Computed values

Formula & Symmetry & Functional & Shear modulus [GPa] & Young's modulus [GPa] \\
\hline
hexagonal Mo$_2$FeRu$_2$Si & P-6m2, no. 187 & r2SCAN & 86 & 230 \\
orthorhombic CoInO$_3$ & Cmcm, no. 63 & r2SCAN & 72 & 190 \\